First-principles data

rev-vdW-DF2 run on Al(C2H5)3 adsorbed on Al/Ni-terminated NiAl(110) precovered with 2.4 dmap per nm², 1.64 nm² cell, dmap: 1-dimethylamino-2-propoxide (remark: it may split as it lands; the layer has a lower arrangement that the search missed) finished: net Bader charge on the adsorbate = -0.02 e, work function change on adsorption = 0.03 eV, highest harmonic wavenumber of the adsorbate = 2984 cm-1
r2SCAN+rVV10 run on Si2Cl6 adsorbed on bare hexagonal La2O3(0001), coverage 0.83 per nm², intact (remark: at best metastable, as a reacted form is lower in r2SCAN+rVV10) finished: net Bader charge on the adsorbate = 0.00 e, vacuum level shift on adsorption = 1.60 eV
rev-vdW-DF2 run on AlBrI adsorbed on Al-terminated D023-ZrAl3(110) finished: net Bader charge on the adsorbate = -0.71 e, work function change on adsorption (one adsorbate per 1.47 nm²) = 0.18 eV, highest harmonic wavenumber of the adsorbate = 337 cm-1
rev-vdW-DF2 run on RhCl(CO)₂ on Al/Rh-terminated RhAl(110) with 5.9 preadsorbed CH₃ per nm², 1.01 nm² cell (remark: it may split as it lands) finished: net Bader charge on the adsorbate = -1.10 e, work function change on adsorption = 0.62 eV, highest harmonic wavenumber of the adsorbate = 2000 cm-1
r2SCAN+rVV10 run on C₂H₄ on the clean bixbyite Y₂O₃(111) surface, coverage 0.52 per nm², intact finished: net Bader charge on the adsorbate = -0.01 e, vacuum level shift on adsorption = -0.13 eV
rev-vdW-DF2 run on O on tetragonal WSi₂(112), Si-terminated and precovered with 12.1 O adatoms/nm², 1.24 nm² cell (remark: the surface itself rearranges; the layer rearranges into a higher form than its reference, and a lower one may exist; may include a further rebuilding of the surface) finished: net Bader charge on the adsorbate = -1.31 e, work function change on adsorption = 0.24 eV, highest harmonic wavenumber of the adsorbate = 683 cm-1
rev-vdW-DF2 run on BH₃ adsorbed on Rh(211) precovered with hexafluoroacetylacetonate at 1.7 per nm², 1.78 nm² cell, hfac: hexafluoroacetylacetonate (remark: the layer has a lower arrangement that the search missed; the search may have missed a lower arrangement of the layer) finished: net Bader charge on the adsorbate = -0.04 e, work function change on adsorption = -0.02 eV, highest harmonic wavenumber of the adsorbate = 1870 cm-1
rev-vdW-DF2 run on atomic H coadsorbed with a pre-existing Cl adlayer (9.5 atoms nm⁻²) on Si-terminated NiSi₂(111), 1.15 nm² cell (remark: the surface itself rearranges) finished: net Bader charge on the adsorbate = -0.52 e, work function change on adsorption = -0.10 eV, highest harmonic wavenumber of the adsorbate = 1582 cm-1
rev-vdW-DF2 run on (CH₃)₃CNH₂ adsorbed on Mo(110) with a precoverage of 2.9 (CH₃)₃CN nm⁻², 1.75 nm² cell finished: net Bader charge on the adsorbate = -0.01 e, work function change on adsorption = -0.27 eV, highest harmonic wavenumber of the adsorbate = 3329 cm-1
rev-vdW-DF2 run on CN adsorbed on Ni/Si-terminated NiSi(111) finished: net Bader charge on the adsorbate = -2.00 e, work function change on adsorption (one adsorbate per 1.16 nm²) = 0.02 eV, highest harmonic wavenumber of the adsorbate = 1251 cm-1
rev-vdW-DF2 run on AlH(hfac) adsorbed on Al/Cu-terminated η2-CuAl(001) (axes b < c < a), hfac: hexafluoroacetylacetonate (remark: some starts fell apart, so it may be short-lived) finished: net Bader charge on the adsorbate = -1.24 e, work function change on adsorption (one adsorbate per 1.48 nm²) = 0.49 eV, highest harmonic wavenumber of the adsorbate = 3102 cm-1
rev-vdW-DF2 run on SiBr on the Si-terminated (110) surface of Mo₃Si precovered with 11.8 O/nm², 1.35 nm² cell (remark: the surface itself rearranges; the layer has a lower arrangement that the search missed) finished: net Bader charge on the adsorbate = -0.04 e, work function change on adsorption = -0.09 eV, highest harmonic wavenumber of the adsorbate = 485 cm-1
rev-vdW-DF2 run on AlCl₃ on Al/Ir-terminated IrAl(110) with 9.8 preadsorbed F atoms/nm², 1.02 nm² cell (remark: the surface itself rearranges; the layer rearranges into a lower form than its reference; an adsorbed state may be short-lived; it may split as it lands; the layer has a lower arrangement that the search missed; the search may have missed a lower arrangement of the layer; may include a further rebuilding of the surface) finished: net Bader charge on the adsorbate = 0.42 e, work function change on adsorption = -0.05 eV, highest harmonic wavenumber of the adsorbate = 564 cm-1
r2SCAN+rVV10 run on acetic acid adsorbed on GaAs(100)-(2×2), ending in As dimers with one H each, coverage 0.78 per nm², intact finished: net Bader charge on the adsorbate = -0.07 e, vacuum level shift on adsorption = -0.30 eV
rev-vdW-DF2 run on NO on Ru(0001) + 1.9 chd/nm² precoverage, 1.59 nm² cell, chd: 1,3-cyclohexadiene finished: net Bader charge on the adsorbate = -0.79 e, work function change on adsorption = 0.18 eV, highest harmonic wavenumber of the adsorbate = 1308 cm-1
rev-vdW-DF2 run on IrF₆ adsorbed on Si-terminated IrSi(011) (axes b < a < c) with 19.1 Ir per nm² adsorbed beforehand, 1.57 nm² cell finished: net Bader charge on the adsorbate = -1.46 e, work function change on adsorption = 1.01 eV, highest harmonic wavenumber of the adsorbate = 618 cm-1